DFT results

formula, symmetry, case, method, result
orthorhombic Cu₂GeSe₃, -, ε_biax = -0.5% in the (010) plane, GGA-PBEsol, "DOS within ~0.2 eV of EF 0.144 states/eV per atom; strain energy 0.419 meV atom⁻¹; average in-plane normal stress (+ tensile, − compressive) -0.648 GPa"
ordered Mn₂Ga₀.₅Al₀.₅, Cmmm, -, HSE06 hybrid DFT, DOS within ~0.2 eV of EF 0.556 states/eV per atom
GeSi₆C, P3m1, -, v2-sregTM, DOS within ~0.2 eV of EF 0.095 states/eV per atom
Ca₂YCu₃, P4/mmm, same cell size and shape as Ca₂YZn₃, MS-B86bl, DOS within ~0.2 eV of EF 0.765 states/eV per atom
Cr₃N, P6₃22, "-4.5% biaxial strain parallel to (0001), zero out-of-plane strain", DFT-LDA, "DOS within ~0.2 eV of EF 0.820 states/eV per atom; strain energy 104.3 meV atom⁻¹; average in-plane normal stress (+ tensile, − compressive) -42.35 GPa"
ZrTaW₂Si₂, Fmm2, -, AM05, DOS within ~0.2 eV of EF 0.758 states/eV per atom
Ba₂As, I4/mmm, ε_biax = +3% in the (100) plane, HSE06 hybrid DFT, "DOS within ~0.2 eV of EF 0.347 states/eV per atom; strain energy 14.90 meV atom⁻¹; average in-plane normal stress (+ tensile, − compressive) 2.011 GPa"
Ti2AlC, R3m, -, vdW-DF3-opt2, DOS within ~0.2 eV of EF 0.360 states/eV per atom; Fermi velocity averaged over the Fermi surface 3.985 10⁵ m/s